Calculated properties

[hybrid DFT (HSE06)] cubic Br6KRu in F-43m, No. 216: calculated band gap = 0.70 eV
[DFT (r2SCAN)] hexagonal Hf4N2SnZn in P-6m2, No. 187: resistivity times mean free path along worst axis = 70.2 ×10⁻¹⁶ Ω m²
[DFT (r2SCAN)] tetragonal Ag2F4Pb in I41/amd, No. 141: distance to the next valence band = 0.01 eV
[r2SCAN+U] trigonal BaFeIrO6 in P312, No. 149: plasma frequency = 0.32 eV, rms Fermi velocity = 0.84 ×10⁵ m/s, resistivity times mean free path = 456 ×10⁻¹⁶ Ω m², lowest plasma frequency = 0.12 eV, highest plasma frequency = 0.39 eV, resistivity times mean free path along best axis = 329 ×10⁻¹⁶ Ω m²
[r2SCAN+rVV10] monoclinic C6H4N2O10Zn in C2/c, No. 15: electrons per atom (filled shells, Zn 3d) = 10, band centre from the valence band top (filled shells, Zn 3d) = -4.02 eV, electrons per atom (filled shells, C 2p) = 2.2, band centre from the valence band top (filled shells, C 2p) = -5.59 eV, electrons per atom (filled shells, O 2p) = 4.6, band centre from the valence band top (filled shells, O 2p) = -3.82 eV
[DFT (r2SCAN)] hexagonal Ge3Rh6SiY in P-6m2, No. 187: resistivity times mean free path along worst axis = 22.2 ×10⁻¹⁶ Ω m²
[DFT (r2SCAN)] tetragonal Ni2PdSc2 in P4/mbm, No. 127: absorption of a small sphere in water (400 to 700 nm) = 17 μm²/μm³, absorption of a small sphere in water (700 to 1350 nm) = 4.8 μm²/μm³
[DFT (r2SCAN)] monoclinic NaSH (sodium bisulfide) in P21/m, No. 11: gap slope with pressure = 146 meV/GPa, calculated gap slope with log volume = -3.34 eV, calculated least direct gap slope with log volume = -3.34 eV, hydrostatic bulk modulus = 22.9 GPa
[r2SCAN+U+rVV10 shifted to the HSE06 gap] monoclinic Br6PbRbV in C2, No. 5: refractive index at long wavelengths = 1.93, electronic permittivity = 3.71, refractive index at 589 nm = 2.14, birefringence at long wavelengths = 0.106, birefringence at 589 nm = 0.315, onset of direct absorption at 1 per μm = 2.15 eV
[DFT (r2SCAN)] RbBeP in C2/m: r2SCAN gap without the coupling = 2.30 eV
[r2SCAN+rVV10] Sr4SnTe5 in I4/mmm: mean Bader charge (Sr) = 1.48 e, mean Bader charge (Sn) = 0.74 e, mean Bader charge (Te) = -1.33 e
[DFT (r2SCAN)] W2Mo3Si3 in Ibam: states at Fermi level with spin-orbit coupling = 0.48 per eV per atom
[DFT (r2SCAN)] orthorhombic Al2Ca3Zn3 in Pnma, No. 62: volume = 23.3 Å³/atom
[DFT (r2SCAN)] monoclinic Na2HPO3 (disodium phosphite) in P21/c, No. 14: mean electron mass = 1.80 m_e
[DFT (r2SCAN)] YRuGe2 in P21/m: electrons per atom (filled shells, Y 4d) = 2.0, band centre from the Fermi level (filled shells, Y 4d) = -2.52 eV, electrons per atom (filled shells, Ru 4d) = 7.5, band centre from the Fermi level (filled shells, Ru 4d) = -2.70 eV, electrons per atom (filled shells, Ge 4s) = 1.3, band centre from the Fermi level (filled shells, Ge 4s) = -9.27 eV
[DFT (r2SCAN)] monoclinic Bi2In8Rh in Cm, No. 8: field gradient Vzz (Rh) = 1.85 ×10²¹ V/m², field gradient's asymmetry (Rh) = 0.50